Simulation summary

[r²SCAN] orthorhombic Fe₃RhPt₄ (space group Pmma): net magnetic moment μ = 1.45 μB per atom
[r²SCAN] La4Pd (space group I4/m): unscreened plasma energy of the conduction electrons = 2.93 eV, lowest plasmon frequency = 10.53 eV, plasmonic figure of merit −ε′/ε″ at 633 nm = 0.46, solar absorptance of an opaque sample = 36 %, visible transmittance T_vis at a film thickness of 10 nm = 24 %, width of the photon-energy range with hyperbolic dispersion = 0.00 eV
[r²SCAN] orthorhombic TiSn (space group Pnma): C11 = 126 GPa, C12 = 96.1 GPa, C13 = 75.6 GPa, C22 = 168 GPa, C23 = 69.3 GPa, C33 = 151 GPa
[r²SCAN] RhZn4Ga (space group C2/c): electronic DOS at the Fermi energy = 0.20 per eV per atom
[r²SCAN] rhombohedral Li₄RhH₆ (space group R3̄c): mean Li Bader volume = 3.7 Å³, mean Rh Bader volume = 18.5 Å³, mean H Bader volume = 10.2 Å³
[r²SCAN] monoclinic Ag₂AlF₆ (space group P2₁/c): first-neighbor distance r(Al–F) = 1.80 Å, first-neighbor distance r(Ag–F) = 2.22 Å
[r²SCAN] trigonal BaZn(SO₄)₂ (space group P3̄): C15 = -0.6 GPa
[r²SCAN] tetragonal ZrCoGa₂ (space group I4mm): maximum local spin magnetic moment μ_spin within a sphere = 0.46 μB, mean spin-splitting energy over the uppermost 1 eV of the occupied bands = 0.017 eV, mean spin-splitting energy over the first 1 eV of the unoccupied bands = 0.013 eV, maximum current spin polarization = 9 %, energy of the most stable non-altermagnetic spin configuration with respect to the most stable altermagnetic one = 0.1 meV per magnetic atom
[r²SCAN] tetragonal Ba₂Ag₃In₄Ga (space group P4̄m2): ε_2 at 0.5 eV excluding the intraband (Drude) term = 74, ε_2 at 0.75 eV excluding the intraband (Drude) term = 43, ε_2 at 1 eV excluding the intraband (Drude) term = 27, ε_2 at 1.25 eV excluding the intraband (Drude) term = 26, ε_2 at 1.5 eV excluding the intraband (Drude) term = 24, ε_2 at 2 eV excluding the intraband (Drude) term = 12
[r²SCAN] tetragonal YPd₈Cu₄ (space group I4/mmm): theoretical electronic band gap = 0.00 eV
[r2SCAN+U+rVV10] monoclinic V₃SI₇ (space group Cm): E_hull = 47 meV/atom, density ρ = 5.07 g cm⁻³, formation energy E_f calculated with spin–orbit coupling (SOC) = -0.589 eV atom⁻¹
[r²SCAN] orthorhombic Ba₃Pt₃Zn (space group Cmcm): Drude plasma frequency = 2.60 eV, rms electron group velocity at E_F = 3.55 ×10⁵ m/s, λ × ρ_0 = 27.7 ×10⁻¹⁶ Ω m², ω_p,min = 1.89 eV, Drude plasma energy (maximum over directions) = 2.99 eV, ρλ along the most favorable axis = 21.3 ×10⁻¹⁶ Ω m²
[r2SCAN + spin-orbit coupling] triclinic C₁₀H₂₄Mn₂O₁₄ (space group P1̄): magnetocrystalline anisotropy constant = 0.028 MJ/m³, MAE = 0.038 meV per magnetic atom
[r²SCAN] alpha-Co₂Si: number of electrons in occupied 3d states per Co atom = 8.0, mean energy of the filled cobalt 3d states measured from the Fermi level = -2.10 eV, number of electrons in occupied 3p states per Si atom = 3.0, mean energy of the filled silicon 3p states measured from the Fermi level = -4.82 eV
[r2SCAN+rVV10] tetragonal Rb₄US₅ (space group I4): number of electrons in occupied 4p states per Rb atom = 6.0, centre of gravity of the occupied Rb 4p states with respect to the top of the valence band = -10.09 eV, number of electrons in occupied 6d states per U atom = 2.9, number of electrons in occupied 5f states per U atom = 2.7, centre of gravity of the occupied U 5f states with respect to the top of the valence band = -1.04 eV, number of electrons in occupied 3p states per S atom = 4.7
[r²SCAN] monoclinic PdAu₆In₂ (space group C2/m): reflectance at a wavelength of 450 nm = 55 %, reflectance at a wavelength of 550 nm = 63 %, reflectance at a wavelength of 633 nm = 72 %, reflectance at a wavelength of 650 nm = 73 %